Q: What does LDA give for N2OSiTi (P2_1)?
A: The formation energy is -1.99 eV/atom.